First-principles data

Crystal; Space group; Case; Functional; Result
TiRuSb2; P-3m1; element: Sb; a learned potential, harmonic, on a structure that the potential relaxed and DFT didn't; "wavenumber of the lowest-lying q = 0 optical phonon computed with an ML potential (negative for an unstable mode) 145 cm^-1; highest Γ-point phonon frequency without LO-TO splitting (machine-learning potential) 243 cm^-1; lowest vibrational wavenumber among modes that double the unit cell (machine-learned force field, negative when imaginary) 53 cm^-1; wavenumber of the largest imaginary mode from a machine-learned force field (written as negative, 0 if absent) 0 cm^-1; phonon ω_max (MLIP) 279 cm^-1; average phonon frequency from a machine-learning interatomic potential 169 cm^-1"
YNiH3; Cmcm, orthorhombic; element: Ni; a learned potential, harmonic, on a structure that the potential relaxed and DFT didn't; "wavenumber of the lowest-lying q = 0 optical phonon computed with an ML potential (negative for an unstable mode) 110 cm^-1; highest Γ-point phonon frequency without LO-TO splitting (machine-learning potential) 1468 cm^-1; lowest vibrational wavenumber among modes that double the unit cell (machine-learned force field, negative when imaginary) 57 cm^-1; wavenumber of the largest imaginary mode from a machine-learned force field (written as negative, 0 if absent) 0 cm^-1; phonon ω_max (MLIP) 1468 cm^-1; average phonon frequency from a machine-learning interatomic potential 704 cm^-1"
CsYZnSe3; Cmcm, orthorhombic; element: Cs; a learned potential, harmonic, on a structure that the potential relaxed and DFT didn't; "wavenumber of the lowest-lying q = 0 optical phonon computed with an ML potential (negative for an unstable mode) 39 cm^-1; highest Γ-point phonon frequency without LO-TO splitting (machine-learning potential) 245 cm^-1; lowest vibrational wavenumber among modes that double the unit cell (machine-learned force field, negative when imaginary) 22 cm^-1; wavenumber of the largest imaginary mode from a machine-learned force field (written as negative, 0 if absent) 0 cm^-1; phonon ω_max (MLIP) 256 cm^-1; average phonon frequency from a machine-learning interatomic potential 128 cm^-1"
Rb2ZrAs2; Ibam, orthorhombic; -; a learned potential, harmonic, on a structure that the potential relaxed and DFT didn't; "wavenumber of the lowest-lying q = 0 optical phonon computed with an ML potential (negative for an unstable mode) 47 cm^-1; highest Γ-point phonon frequency without LO-TO splitting (machine-learning potential) 298 cm^-1; lowest vibrational wavenumber among modes that double the unit cell (machine-learned force field, negative when imaginary) 13 cm^-1; wavenumber of the largest imaginary mode from a machine-learned force field (written as negative, 0 if absent) 0 cm^-1; phonon ω_max (MLIP) 300 cm^-1; average phonon frequency from a machine-learning interatomic potential 114 cm^-1"
AcNiSn2; Cmcm, orthorhombic; -; PET-MAD, harmonic (on a structure that the potential relaxed and DFT didn't); "wavenumber of the lowest-lying q = 0 optical phonon computed with an ML potential (negative for an unstable mode) 10 cm^-1; highest Γ-point phonon frequency without LO-TO splitting (machine-learning potential) 203 cm^-1; lowest vibrational wavenumber among modes that double the unit cell (machine-learned force field, negative when imaginary) 13 cm^-1; wavenumber of the largest imaginary mode from a machine-learned force field (written as negative, 0 if absent) 0 cm^-1; phonon ω_max (MLIP) 208 cm^-1; average phonon frequency from a machine-learning interatomic potential 110 cm^-1"
Ta4NiBeH3; C2, monoclinic; element: H; a learned potential, harmonic, on a structure that the potential relaxed and DFT didn't; "wavenumber of the lowest-lying q = 0 optical phonon computed with an ML potential (negative for an unstable mode) 87 cm^-1; highest Γ-point phonon frequency without LO-TO splitting (machine-learning potential) 1413 cm^-1; lowest vibrational wavenumber among modes that double the unit cell (machine-learned force field, negative when imaginary) 65 cm^-1; wavenumber of the largest imaginary mode from a machine-learned force field (written as negative, 0 if absent) 0 cm^-1; phonon ω_max (MLIP) 1413 cm^-1; average phonon frequency from a machine-learning interatomic potential 550 cm^-1"
Na2Hg; P6222, hexagonal; -; a learned potential, harmonic, on a structure that the potential relaxed and DFT didn't; "wavenumber of the lowest-lying q = 0 optical phonon computed with an ML potential (negative for an unstable mode) -20 cm^-1; highest Γ-point phonon frequency without LO-TO splitting (machine-learning potential) 181 cm^-1; lowest vibrational wavenumber among modes that double the unit cell (machine-learned force field, negative when imaginary) -14 cm^-1; wavenumber of the largest imaginary mode from a machine-learned force field (written as negative, 0 if absent) -20 cm^-1; phonon ω_max (MLIP) 195 cm^-1"
ZrV2H3; Cc; element: H; a learned potential, harmonic, on a structure that the potential relaxed and DFT didn't; "wavenumber of the lowest-lying q = 0 optical phonon computed with an ML potential (negative for an unstable mode) 159 cm^-1; highest Γ-point phonon frequency without LO-TO splitting (machine-learning potential) 1544 cm^-1; lowest vibrational wavenumber among modes that double the unit cell (machine-learned force field, negative when imaginary) 113 cm^-1; wavenumber of the largest imaginary mode from a machine-learned force field (written as negative, 0 if absent) 0 cm^-1; phonon ω_max (MLIP) 1546 cm^-1; average phonon frequency from a machine-learning interatomic potential 758 cm^-1"
Y2IrPtP2; P-6m2, hexagonal; -; PET-OMAD, harmonic (on a structure that the potential relaxed and DFT didn't); "wavenumber of the lowest-lying q = 0 optical phonon computed with an ML potential (negative for an unstable mode) 76 cm^-1; highest Γ-point phonon frequency without LO-TO splitting (machine-learning potential) 347 cm^-1; lowest vibrational wavenumber among modes that double the unit cell (machine-learned force field, negative when imaginary) 41 cm^-1; wavenumber of the largest imaginary mode from a machine-learned force field (written as negative, 0 if absent) 0 cm^-1; phonon ω_max (MLIP) 384 cm^-1; average phonon frequency from a machine-learning interatomic potential 173 cm^-1"
LaTc2Ga2C; P4/mmm, tetragonal; at: A; a learned potential, harmonic, on a structure that the potential relaxed and DFT didn't; "wavenumber of the lowest-lying q = 0 optical phonon computed with an ML potential (negative for an unstable mode) 127 cm^-1; highest Γ-point phonon frequency without LO-TO splitting (machine-learning potential) 498 cm^-1; lowest vibrational wavenumber among modes that double the unit cell (machine-learned force field, negative when imaginary) -99 cm^-1; wavenumber of the largest imaginary mode from a machine-learned force field (written as negative, 0 if absent) -99 cm^-1; phonon ω_max (MLIP) 704 cm^-1; lowest phonon frequency at the A point from a machine-learned potential (negative if imaginary) -99 cm^-1"
ZnAl3ZrN5; R3m, rhombohedral; -; a learned potential, harmonic, on a structure that the potential relaxed and DFT didn't; "wavenumber of the lowest-lying q = 0 optical phonon computed with an ML potential (negative for an unstable mode) 49 cm^-1; highest Γ-point phonon frequency without LO-TO splitting (machine-learning potential) 906 cm^-1; lowest vibrational wavenumber among modes that double the unit cell (machine-learned force field, negative when imaginary) 29 cm^-1; wavenumber of the largest imaginary mode from a machine-learned force field (written as negative, 0 if absent) 0 cm^-1; phonon ω_max (MLIP) 910 cm^-1; average phonon frequency from a machine-learning interatomic potential 456 cm^-1"
TeIBr; P21/m, monoclinic; -; PET-MAD, harmonic (on a structure that the potential relaxed and DFT didn't); "wavenumber of the lowest-lying q = 0 optical phonon computed with an ML potential (negative for an unstable mode) -28 cm^-1; highest Γ-point phonon frequency without LO-TO splitting (machine-learning potential) 195 cm^-1; lowest vibrational wavenumber among modes that double the unit cell (machine-learned force field, negative when imaginary) -36 cm^-1; wavenumber of the largest imaginary mode from a machine-learned force field (written as negative, 0 if absent) -36 cm^-1; phonon ω_max (MLIP) 198 cm^-1"